Calculated properties

gold(I) phosphide (Pmmn) was studied in DFT-r2SCAN, where its average Bader charge of Au equals -0.04 e and its average Bader charge of P equals 0.11 e. Ca$_{2}$Pd$_{4}$Sb$_{3}$As (P$\bar{4}$m2) was studied in DFT-r2SCAN, where its average Bader charge of Ca equals 1.47 e, its average Bader charge of Pd equals -0.63 e, its average Bader charge of Sb equals -0.04 e and its average Bader charge of As equals -0.30 e. Within DFT-r2SCAN, Sr$_{3}$Ag$_{4}$Ga$_{4}$ (Immm) is found to have an average Bader charge of Sr of 1.40 e, an average Bader charge of Ag of -0.69 e and an average Bader charge of Ga of -0.36 e. Within DFT-r2SCAN, La2PuN4 (Pbam) is found to have an average Bader charge of La of 1.88 e, an average Bader charge of Pu of 2.19 e and an average Bader charge of N of -1.49 e. Within r²SCAN+rVV10, NaAuThSe$_{3}$ (Cmcm) is found to have an average Bader charge of Na of 0.88 e, an average Bader charge of Au of -0.27 e, an average Bader charge of Th of 2.21 e and an average Bader charge of Se of -0.94 e. Within DFT-r2SCAN, Br1 I1 Na4 O1 (I4mm) is found to have an average Bader charge of Na of 0.85 e, an average Bader charge of O of -1.62 e, an average Bader charge of I of -0.88 e and an average Bader charge of Br of -0.91 e. Within DFT-r2SCAN, Ta$_{4}$VRu$_{3}$ (P4/mmm) is found to have an average Bader charge of Ta of 0.91 e, an average Bader charge of V of 0.37 e and an average Bader charge of Ru of -1.34 e. Ni$_{8}$SbAs$_{2}$ (C2/m) was studied in DFT-r2SCAN, where its average Bader charge of Ni equals 0.02 e, its average Bader charge of Sb equals 0.25 e and its average Bader charge of As equals -0.22 e. aluminium bromide (P2$_{1}$/c) was studied in r²SCAN+rVV10, where its average Bader charge of Al equals 2.35 e and its average Bader charge of Br equals -0.78 e. K$_{2}$CdSb(SH)S$_{3}$ (P$\bar{1}$) was studied in r²SCAN+rVV10, where its average Bader charge of K equals 0.84 e, its average Bader charge of Cd equals 0.89 e, its average Bader charge of Sb equals 1.15 e, its average Bader charge of H equals -0.05 e and its average Bader charge of S equals -0.91 e. Ge$_{4}$SeS$_{3}$ (P$\bar{1}$) was studied in r²SCAN+rVV10, where its average Bader charge of Ge equals 0.82 e, its average Bader charge of Se equals -0.68 e and its average Bader charge of S equals -0.86 e. Within r²SCAN+rVV10, CsCdNpSe3 (Cmcm) is found to have an average Bader charge of Cs of 0.81 e, an average Bader charge of Cd of 0.65 e, an average Bader charge of Np of 1.79 e and an average Bader charge of Se of -1.08 e.